Calculated properties

We ran DFT (r2SCAN) on an In atom (bonded to 6 O; 3.66 Å from the defect) at interstitial H (charge +1; as a hydroxyl; nearest metals Zn at 2.4 Å, Ga at 2.5 Å, In at 2.7 Å, Zn at 2.8 Å and Ga at 3.1 Å) in amorphous indium gallium zinc oxide with an atomic ratio of In:Ga:Zn = 2:1:1 (remark: such values missed their lab check, which had only other elements; a learned potential made the glass) and found that its ¹¹⁵In quadrupole coupling C_Q (eQV_zz/h) is 204 MHz and its asymmetry η_Q of the quadrupole coupling tensor is 0.14.
When gaseous SnH3⁺ (singlet, cation of: tin trihydride) is calculated with ωB97X-D3(BJ), the center–ligand internuclear distance R(Sn–H) is 1.677 Å and the ∠H–Sn–H is 120 degrees.
We ran transition-state theory on optB88-vdW//r2SCAN+rVV10 on the reaction [C2H3O2]* + Hf(MeCp)2Me2 → Me* + [C2H3O2]Hf(MeCp)2Me (Hf(MeCp)2Me2 = dimethylbis(methylcyclopentadienyl)hafnium) at a full inhibitor layer of acetic acid (bound by AcOH + OH* → C2H3O2* + H2O; 3.4 per nm²), less one molecule per cell, on amorphous SiO2 with 4.1 OH/nm² (cell footprint 1.45 nm², gas pressure set to 10 Pa) (remark: not checked against measurements; from a constrained structure, not a true saddle; one patch of a glass that a learned potential made; the slab has a lower form; with estimated vibrations) and found that its log10 of the rate constant from the adsorbed state in s⁻¹ at 250 °C is -0.2.
We ran PBE0-D3(BJ)/SMD//B3LYP-D4 with no outer waters on the aqueous conversion of [Sn(C2O4)(H2O)2] (distorted seesaw, singlet, ligand bound by 2 carboxyl O) to [Sn(C2O4)(H2O)3] (square pyramidal, singlet, ligand bound by 2 carboxyl O) (balanced by liquid water; ligand, in any protonation state: oxalate) (remark: not checked against measurements) and found that its standard Gibbs free energy change at 25 °C is 8.4 kJ/mol.
We ran DFT-PBEsol on H diffusion in bulk hcp Ru (remark: the same calculation in r2SCAN missed its lab check) and found that its energy difference between substitutional H and the most stable state of H there is 2.60 eV and its energy difference between interstitial H and the most stable state of H there is 0.00 eV.
When tetragonal P42/nmc ZrO2 with Gd substituting 12.5% of the cation sites and F substituting 6.25% of the anion sites (σ = 0, single SQS configuration, Zr28Gd4O60F4) is calculated with DFT (LDA) (remark: not checked against measurements), the minimum pseudocubic lattice parameter is 5.086 Å, the intermediate pseudocubic lattice parameter is 5.088 Å and the maximum pseudocubic lattice parameter is 5.146 Å.
We ran LC-ωPBE-D3(BJ)/SMD//B3LYP-D4 on the reaction [Ga(OH)3–NH2]⁻(aq) + OH⁻(aq) (Ga–N cleavage, cluster model of GaN in base) (with 3 extra water molecules treated explicitly, 1 mol L⁻¹ etchant, via hydrolysis) (remark: this method missed its lab check; the change with temperature is unreliable; continuum solvation is poor at so high a charge; the metal has fewer neighbors than in many solids, so may react far more easily than its film; the metal may hold too few waters; ωB97M-V's barriers on metals are below measured ones) and found that its log10(k_Eyring/s⁻¹) per bond at 80 °C with 1 mol/L etchant is 7.8.
When the removal of one surface atom as Mo(g) on Mo(100) + 5.1 N/nm² (adsorbed on the bare surface) (lateral cell area of 0.79 nm²) is calculated with RPBE//r2SCAN+rVV10 (remark: not checked against measurements; an upper bound; r2SCAN+rVV10's magnetism here may be an artefact), the minimum removal energy over the sites sampled, any ligands coming from the surface is 6.76 eV.
When interstitial Ni in wurtzite GaN [P63mc] (charge +2, spin 1, about C3v symmetry, nucleus: Ga with 4 N at 1.84 to 2.06 Å and 1 Ni at 2.29 Å, 2.29 Å from the atom with the most spin, mean of 3 alike) is calculated with hybrid DFT (HSE06), the e²qQ/h for ⁶⁹Ga is -52.2 MHz, the asymmetry of the EFG tensor is 0.22, the Voronoi spin population of the atom is -0.005 electrons, the atomic s spin population ρ_s (PAW sphere) is -0.002 electrons and the N_p↑ − N_p↓ in the atom's PAW sphere is -0.002 electrons.
We ran CCSD(T)//PBE0-D3(BJ) on the gas-phase reaction ScCp2(NHtBu) → ScCp2 + NHtBu (remark: not checked against measurements) and found that its bond dissociation enthalpy (BDE) at 298 K is 369.2 kJ/mol.
We ran HSE06 (partly with r2SCAN force constants) + T-matrix and Boltzmann transport on a Pb-for-Al substitution (Pb_Al) in wurtzite AlN (charge state -1, free-carrier scattering neglected, defect concentration 1 × 10²⁰ cm⁻³, directionally averaged) (remark: the same calculation in r2SCAN missed its lab check on dopants that give free carriers; the defect's scattering is probably a little low) and found that its lattice thermal conductivity at 300 K with defect scattering from force-constant changes only is 138 W m-1 K-1.
We ran transition-state theory on r2SCAN+rVV10 on the reaction Al-O + H2O → Al-OH + H-O of one molecule with one Al-O bond in non-crystalline Al2O3 (at a typical 1.79 Å bond making Al–O–Al angles of 125° and 134°, target Al bonded to 4 O, leaving O to 3 Al) (remark: not checked against measurements; a learned potential made the glass; other bonds change too; the search is unsure in glasses with a metal; the attacked bond doesn't fully break; no tunnelling or back reaction) and found that its common logarithm of the rate per bond in s⁻¹ at sorption equilibrium with 1 bar of gas at 400 °C is -12.6 and its common logarithm of the rate per bond in s⁻¹ at sorption equilibrium with 1 bar of gas at 900 °C is -5.3.